First-principles data

formula; symmetry; functional; CIE 1976 lightness; a* (CIELAB colour); yellowness (b*); CIELAB chroma C*
In5 La3; Cmcm; r²SCAN; 78; -1; 3; 3
Au1 La1 Si2; Cmcm; r²SCAN; 77; 3; 3; 4